Calculated properties

InBSb2 [P3m1] by GGA-PBEsol -> V/N 25.3 Å^3/atom
ordered Hf0.5Zr0.5As0.5P0.5 [P-3m1, #164], Hf-site Ta, 1 in 8 by MS-PBEl (remark: doubtful: it includes the strain energy of another functional's geometry) -> substitution energy E_sub 1.47 eV
ordered LaTa0.5Nb0.5O4 [C2, #5], neutral Ar in an interstitial position, 24-atom cell, from the pure elements by MS0 (remark: doubtful: it includes the strain energy of another functional's geometry) -> formation energy E_f 4.84 eV
CaCoP2Rh [I-4m2, #119], neutral antisite P on the Rh sublattice, 25-atom cell by GGA-PBEsol -> density of states within about 0.4 eV of the Fermi energy 0.574 states/eV per atom, spin polarization near E_F 1.63 %, M_tot per cell 1.217 μ_B, maximum local spin moment 0.563 μ_B